Computed values

PBEsol ΔSCF on r2SCAN geometries gives the complex formed by aluminum on the yttrium site and hafnium on the yttrium site in cubic Y₂O₃ (charge +1, on the Y site with 6 O at 2.25 to 2.33 Å and the Y site with 6 O at 2.28 Å, atom: Al with 4 O at 1.81 to 1.91 Å, part of the defect) (remark: such values missed their lab check, which had only other elements) an Al 2p BE shift referenced to the aluminum-on-yttrium defect with charge 0 of 0.39 eV.